Simulation summary

L21 Co₂VSn, (110) slab; RPBE; adsorption energy of O by RPBE -1.218 eV
LiNpO₄ (space group P2₁/c, monoclinic); DFT-r2SCAN; shear modulus 26 GPa; Young's modulus 68 GPa
Nd₂PdTe₃ (space group Pnma, orthorhombic); r²SCAN+rVV10; shear modulus 27 GPa; Young's modulus 71 GPa
TmCoO3 (space group Pnma); r²SCAN+rVV10; density 9.30 g/cm³; energy above competing phases -27 meV/atom
CaCu5-type SrCu₅; DFT-r2SCAN; bulk modulus 93 GPa
Mg₄TiN₄ (space group P1̄, triclinic); DFT-HSE06; calculated least direct gap 2.93 eV; density 3.14 g/cm³; energy above competing phases 32 meV/atom
Hf5MnRu4 (space group P4/mmm); DFT-r2SCAN; shear modulus 100 GPa; Young's modulus 257 GPa
CuGeAsSe (space group Pca2₁, orthorhombic); r²SCANh; formation energy -0.2 eV per atom